| crystal | case | theory | result |
|---|---|---|---|
| TS2 of the water-mediated Si-Si bond cleavage in aqueous solution for the silicon model cluster Si(SiH3)(OH)2-SiH3 | 2 further explicit waters, in pure water, direct path with no adduct; at this point: H transfer | ωB97M-V/SMD//B3LYP-D4 | IAO atomic charge at the Si centre 1.54 e; IAO charge on the leaving Si -0.07 e |
| the second transition state in the aqueous cleavage of the Si-Ge bond of Si(GeH3)3-GeH3 (a cluster model of SiGe) by water (helped by H3PO4) | 3 further explicit waters, etchant at 1 mol/L, direct path with no adduct; at this point: 2 H transfers | ωB97M-V/SMD//B3LYP-D4 | IAO atomic charge at the Si centre 0.57 e; IAO charge on the leaving Ge -0.18 e |
| third transition state in the aqueous cleavage of the Si-Si bond of SiF2-Si on an edge of a ten-atom cage cut from silicon and capped with H, as on a (100) face (a cluster model of silicon) by HF2⁻ with NH4⁺ | 3 further explicit waters, etchant at 1 mol/L, its parts already together, associative path; at this point: Si-O forms and H transfer | ωB97M-V/SMD//B3LYP-D4 | IAO atomic charge at the Si centre 1.70 e; IAO charge on the leaving Si -0.27 e |
| the third transition state in the aqueous cleavage of the Si-Si bond of SiF3-SiH(SiH3)2 (a cluster model of silicon) by OH⁻ | 3 further explicit waters, etchant at 1 mol/L, associative path; at this point: H transfer | ωB97M-V/SMD//B3LYP-D4 | IAO atomic charge at the Si centre 2.10 e; IAO charge on the leaving Si -0.43 e |
| third transition state in the aqueous cleavage of the Si-H bond of Si(CH3)3-H (a cluster model of hydrogen-rich SiC or SiCO) by OH⁻ | 3 further explicit waters, etchant at 1 mol/L, associative path; at this point: H transfer | ωB97M-V/SMD//B3LYP-D4 | IAO atomic charge at the Si centre 1.57 e; IAO charge on the leaving H -0.53 e |